First-principles data

formula; space group; functional; net spin moment [μB/atom]
AuGa₂Te₄; I4/m; r2SCAN; 0.0
RbEuGdS₃; P3m1; PBE; 0.0